{"formula": "Cl1 H2 Lu1 O2", "sg": "No. 11", "xc": "LDA", "formation energy [eV per atom]": -2.39}
{"formula": "MgZrCu4", "sg": "F-43m", "xc": "r²SCAN", "formation energy [eV per atom]": -0.16}
{"formula": "La3Zn2Si", "sg": "P4/mmm", "xc": "SevenNet-l3i5 (machine-learned potential)", "formation energy [eV per atom]": -0.43}
{"formula": "La2NiPtSi2", "sg": "Pc", "xc": "PBEsol", "formation energy [eV per atom]": -0.94}
{"formula": "As2 Ga3 In1 N2", "sg": "No. 6", "xc": "PET-OMAD-S (machine-learned potential)", "formation energy [eV per atom]": -0.14}
{"formula": "Ga2 Sr1 Y1", "sg": "No. 38", "xc": "WC", "formation energy [eV per atom]": -0.53}
{"formula": "Ag2 Cs1 K1 S4 Zr1", "sg": "No. 3", "xc": "LDA", "remark": "doubtful: it includes the strain energy of another functional's geometry", "formation energy [eV per atom]": -1.10}
{"formula": "Ga2 Ge2 O7", "sg": "No. 12", "xc": "SevenNet-0 (machine-learned potential)", "formation energy [eV per atom]": -1.72}
{"formula": "Ga1 Nb1 Sc1", "sg": "No. 129", "xc": "r2SCAN+D3(BJ)", "formation energy [eV per atom]": -0.51}
{"formula": "K1 Na2 Sb1", "sg": "No. 160", "xc": "PBEsol", "formation energy [eV per atom]": -0.38}
{"formula": "Ga1 Mn1 O8 P2", "sg": "No. 5", "xc": "BEEF-vdW", "formation energy [eV per atom]": -2.07}
{"formula": "CsNaH4N2", "sg": "Pm", "xc": "PET-OMAD-S (machine-learned potential)", "formation energy [eV per atom]": -0.37}
{"formula": "Cr1 Fe1 Mn2 Sc2", "sg": "No. 12", "xc": "MACE-MPA-0 (machine-learned potential)", "formation energy [eV per atom]": -0.15}
{"formula": "NbZrS2Te2", "sg": "Cm", "xc": "r²SCAN", "remark": "doubtful: it includes the strain energy of another functional's geometry", "formation energy [eV per atom]": -1.11}
{"formula": "Hg5S2Te3", "sg": "I-4m2", "xc": "WC", "formation energy [eV per atom]": -0.23}
{"formula": "MgGa2Se4", "sg": "I-4", "xc": "LDA", "formation energy [eV per atom]": -0.75}